DFT results

With vdW-DF3-opt1, we obtain for CuSn4 (Ccce) (+2% uniaxial strain along [010]) an electronic DOS in a window of about ±0.2 eV centered on the Fermi energy of 0.442 states/eV per atom.

With r2SCAN meta-GGA, we obtain for Pd3PtSn4 (Pm) an electronic DOS in a window of about ±0.2 eV centered on the Fermi energy of 0.244 states/eV per atom.